Computed values

- (11-20) Al1 As1 In1 P1 surface (R3m), 6.2 Å thick film: PBE γ_surf 0.59 J m-2
- Hf1 Si2 Ti1 (P2_1/m): PBE length of lattice vector a 5.141 angstrom, lattice constant b 3.713 angstrom, c 6.750 angstrom, theoretical density 7.282 g/cc, average nearest-neighbor distance 2.537 angstrom, conventional unit cell angle β 90.96 deg
- As3 Ga4 In4 P2 Sb3 (C2): PET-OMat-S (machine-learned potential) mean atomic volume 28.1 A^3/atom
- In3 N4 Nb1 (Pm-3m): PET-OMAD-S (machine-learned potential) mean atomic volume 12.2 A^3/atom
- (001) Fe2 O5 Ti1 surface (Cmcm), 10.1 Å thick film: PBE (remark: not the ground state) net magnetization 1.24 μB per atom
- (11-20) S1 Se1 Te2 Zn4 surface (P3m1), 4.1 Å thick film: PBEsol average nearest-neighbor distance 2.389 angstrom, z_max − z_min of the slab's atomic positions 2.803 angstrom, minimum atomic pair distance r_min 2.241 angstrom
- (11-20) 2H-GaAs surface, 4.1 Å thick film: r2SCAN average nearest-neighbor distance 2.388 angstrom, z_max − z_min of the slab's atomic positions 2.421 angstrom, minimum atomic pair distance r_min 2.388 angstrom
- RuCoSi2 (P4/mmm), (110) surface, 4.1 Å film: PET-MAD-S 1.6 (machine-learned potential) γ_surf 1.55 J m-2
- Cl8 Li5 Mn1 Na1 (Immm): PBE theoretical density 2.242 g/cc, average nearest-neighbor distance 2.579 angstrom, length of lattice vector a 7.382 angstrom, lattice constant b 7.537 angstrom, c 10.55 angstrom, average bond length from Na to its 6 closest atoms 2.721 angstrom
- Ag4 K1 Na1 S3 (Cm): r2SCAN (remark: doubtful: the gap is so narrow that the bands may be inverted) m_h* (harmonic average over directions) 0.251 mₑ
- Hf3S5Se (R3), sheet, 2 layers: HSE06@PBE electron affinity 4.73 eV
- Ge1 Hf4 Ni4 Si3 (P-43m), neutral Ge self-interstitial, 24-site supercell, all Δμ = 0 relative to the elemental phases: SevenNet-0 (machine-learned potential) formation enthalpy 2.02 eV